Calculated properties

DFT-r2SCAN gives Ru_i in amorphous CaMgSi2O6 (for q = +2, averaged over cells with only the lowest-energy site of each counted) (remark: this method missed its lab check; a learned potential made the glass) a distance from Ru to its nearest neighbor of 2.07 Å.
DFT-PBEsol predicts that Ru on Nb's site at the 1/2⟨111⟩ 71° mixed dislocation in cubic Nb (columbium) (Im-3m, #229) (b = 1/2⟨111⟩, ξ ∥ ⟨111⟩, (110) glide plane, defect repeated periodically every 8.5 Å along the line) has a nearest-neighbor distance of Ru in the bulk of 2.78 Å and a Lowdin charge of Ru, bulk of 0.14 e.